formula; space group; theory; result
EuAmZr2O7; Imma; HSE06; theoretical Eg 1.08 eV
tetragonal Ca-Rh-Sn compound CaRh2Sn2; P4/nmm; r2SCAN; "energy width ΔE of the hyperbolic window 0.00 eV; absorptive part ε2 of the interband dielectric function averaged from 800 to 2500 nm 43"
tetragonal MgMnGe (magnesium manganese germanide); P4/nmm; r2SCAN; "electric field gradient Vzz at Mg -1.01 ×10²¹ V/m²; quadrupole asymmetry parameter for magnesium 0.00; Mg NQCC (absolute value) 4.84 MHz; highest Mg NQR frequency 1.45 MHz; electric field gradient Vzz at Mn 1.49 ×10²¹ V/m²; quadrupole asymmetry parameter for manganese 0.00"
monoclinic Cr-Co compound CrCo5; Cm; r2SCAN; volume per atom 10.9 Å³/atom